r2SCAN+rVV10 gives an unsupported ultrathin film of rutile-phase GeO2 (P42/mnm) consisting of 4 cation planes parallel to (110) (double-sided adsorption, 1 H2O per side per (2×1) cell of 36 Å²) (remark: not checked against measurements) a surface stress along the cell's 5.75 Å edge (positive if tensile) of 2.36 N/m, a surface stress perpendicular to the cell's 5.75 Å edge (positive if tensile) of -0.04 N/m and a magnitude of the shear surface stress along the cell's 5.75 Å edge of 0.00 N/m.